Calculated properties

1. SiO2/Si(110), Si atom (bonded to 2 O at 1.64 to 1.68 Å and 2 Si at 2.35 to 2.37 Å; 2.4 Å from the defect's centre; 0.9 Å into the Si from the interface) at a Si vacancy (charge 0; 1.0 Å into the Si from the interface) in a stack: HSE (remark: one small model of the interface; atoms move off their sites) intrinsic-atomic-orbital (IAO) charge of Si (ground state) 0.99 e
2. amorphous Al2O3 on an amorphous SiO2 substrate, Si atom (bonded to 4 O at 1.59 to 1.65 Å; 1.9 Å into the amorphous SiO2 from the interface) in a stack: HSE (remark: one small model of the interface) intrinsic-atomic-orbital (IAO) charge of Si (ground state) 1.82 e
3. SiO2/4H-SiC stack with (0001) and (000-1) interfaces (model 3), Si atom (bonded to 4 O at 1.61 to 1.62 Å; 5.6 Å into the amorphous SiO2 from the interface at the C face (000-1) of 4H-SiC) in a stack: HSE (remark: one small model of the interface) intrinsic-atomic-orbital (IAO) charge of Si (ground state) 1.86 e
4. SiO2/strained-Si0.75Ge0.25(001) (in-plane lattice constant of Si), Si atom (bonded to 1 O at 1.64 Å and 3 Si at 2.31 to 2.34 Å; 2.4 Å into the Si0.75Ge0.25 from the interface) in a stack: HSE (remark: one small model of the interface; the alloy is an ordered stand-in) intrinsic-atomic-orbital (IAO) charge of Si (ground state) 0.47 e